{"formula": "bare anatase TiO2(101)", "case": "recoil ejection of O from the surface, kick along the outward normal to the O atom, which has 3 O-Ti bonds to the surface and lies 0.64 Å below the highest atom, 1.16 nm² cell at 0 K, one trajectory after a recoil of 10.32 eV", "xc": "r2SCAN molecular dynamics", "greatest force pulling the O back [eV/Å]": 5.76, "rise of the O at the greatest force [Å]": 1.25, "angle of its flight from the normal (as the O comes clear) [degrees]": 2, "kinetic energy of its lateral motion (as the O comes clear) [eV]": 0.00, "kinetic energy of the slab (as the O comes clear) [eV]": 0.44, "largest displacement in the slab (as the O comes clear) [Å]": 0.29}
{"formula": "clean monoclinic HfO2(-111) surface", "case": "recoil ejection of O from the surface, 10.77 eV primary knock-on atom O, 0.46 Å deeper than the outermost atom, 3 O–Hf bonds to the slab, directed along the normal toward vacuum, 1.31 nm² cell, 0 K, one simulation", "xc": "r2SCAN molecular dynamics", "greatest force pulling the O back [eV/Å]": 5.63, "rise of the O at the greatest force [Å]": 1.07, "angle of its flight from the normal (as the O comes clear) [degrees]": 17, "kinetic energy of its lateral motion (as the O comes clear) [eV]": 0.08, "kinetic energy of the slab (as the O comes clear) [eV]": 0.33, "largest displacement in the slab (as the O comes clear) [Å]": 0.17}
{"formula": "rearranged form of α-cristobalite SiO2(101) with NH2", "case": "recoil ejection of O from the surface, kick along the outward normal to the O atom, which has 2 O-Si bonds to the surface and lies 2.29 Å below the highest atom, 1.63 nm² cell at 0 K, one trajectory after a recoil of 12.33 eV", "xc": "r2SCAN molecular dynamics", "greatest force pulling the O back [eV/Å]": 7.43, "rise of the O at the greatest force [Å]": 0.98, "angle of its flight from the normal (as the O comes clear) [degrees]": 18, "kinetic energy of its lateral motion (as the O comes clear) [eV]": 0.12, "kinetic energy of the slab (as the O comes clear) [eV]": 1.91, "largest displacement in the slab (as the O comes clear) [Å]": 0.89}